First-principles data

Compound & Space group & System & Theory & Remark & Result & observed \\
\hline
CdI2-type GeI2 & P-3m1, no. 164 & sheet, 4 monolayers & PBE & - & hole mass (harmonic mean over directions) 3.796 m_e & - \\
Sb4S3Te3 & - & sheet & PBE & - & lattice constant a 4.117 Å; lattice constant b 7.117 Å; height between the outermost atoms 7.200 Å & - \\
hexagonal CdTe & - & (10-10) face, 11.9 Å thick layer & PW91 & - & electron affinity 4.1 eV & CdTe (F-43m): electron affinity = 4.28 eV (p-type) \\
HfMoN2 & P-6m2 & (11-20) surface, 4.4 Å film & PBEsol & - & work function 3.9 eV & - \\
Mo2SSe3 & P2_1/m, no. 11 & sheet, 1 layer thick & SevenNet-l3i5+D3(BJ) (machine-learned potential) & - & cleavage energy 0.5 J/m² & - \\
SnSi3 & P3m1, no. 156 & (11-20) face, 6.0 Å film with H-terminated surfaces & r²SCAN & - & distance between the film's outermost nuclei other than H 4.218 Å; shortest distance between two atoms other than H 2.354 Å & - \\
RuPtNi4Si6 & I-42m, no. 121 & - & r²SCAN & - & density of states within about 0.4 eV of the Fermi level 0.464 states/eV per atom & - \\
GaSb & - & - & PBEsol & - & highest zone-centre vibration of the computed cell 222.5 cm⁻¹ & - \\
W3Mo2Ru & Amm2, no. 38 & - & PBEsol & - & computed band gap 0.0 eV & - \\
TaVRu2 & P4/mmm, no. 123 & (110) face, 8.3 Å thick layer & PBE & - & work function 4.7 eV & - \\
Mg2SSe & P4/mmm, no. 123 & - & LDA & doubtful: it includes the strain energy of another functional's geometry & formation energy -1.5 eV per atom & - \\
Nb6CdIn & Pm-3, no. 200 & - & vdW-DF-C09 & - & bulk modulus 168 GPa & - \\
IrO2 & P42/mnm & - & r2SCAN+rVV10 & - & density of states within about 0.4 eV of the Fermi level 0.488 states/eV per atom & - \\
IrPtSi2 & P2_1/m, no. 11 & neutral Ir vacancy, supercell of 32 atoms & PBE & - & mean outward shift of the defect site's first shell of neighbours -0.053 Å; largest shift of a host atom 0.172 Å & - \\
PdNiSi2 & Pmc2_1, no. 26 & (010) face, 17.5 Å thick layer & PBEsol & - & work function 4.4 eV & - \\
Zr2CN & R-3m & (10-10) surface, 5.7 Å film & LDA & - & density of states within about 0.2 eV of the Fermi level 0.604 states/eV per atom & - \\
Cd2Zn2SeTe3 & R3m & - & PBE0 & - & computed band gap 1.9 eV & - \\
CdZnSSe & R3m, no. 160 & (11-20) face, 8.0 Å thick layer & PBEsol & - & electron affinity 4.1 eV & - \\
GeSi5 & Imm2, no. 44 & (010) face, 11.6 Å film with H-terminated surfaces & PBE & - & surface energy relative to the bulk and H2 molecules 0.094 J/m² & - \\
NbMoCN & P3m1, no. 156 & P incorporated on the N sublattice (next to 6 Mo), 1 in every 8 substituted & PBE & - & density of states within about 0.4 eV of the Fermi level 0.438 states/eV per atom & - \\
Ti4Co7Ge6 & Im-3m, no. 229 & - & optB86b-vdW & doubtful & density of states within about 0.4 eV of the Fermi level 0.645 states/eV per atom & - \\
Cd2SeSO8 & Pm, no. 6 & - & PBE & doubtful & hole mass (harmonic mean over directions) 2.181 m_e & - \\
HfZrO4 & P2_1/m, no. 11 & F incorporated on the O sublattice (site 3 of 4), 12.5% F doping & r²SCAN & - & computed widest gap near the Fermi level 3.929 eV; computed gap between filled and empty levels 0.055 eV & - \\
H4MgCdO4 & C2/m, no. 12 & sheet, 1 layer thick & HSE06@PBE & - & electron affinity 1.3 eV & - \\